Calculations on Au at the fcc Cu Σ5 (310)[001] symmetric tilt GB (Cu substitutional site, 2.7 Å off the boundary plane, 1 solute/0.81 nm²) with r²SCAN (remark: this method missed its lab check) yield a ΔE_seg (bulk Cu substitutional reference, negative = exothermic segregation) of -0.06 eV.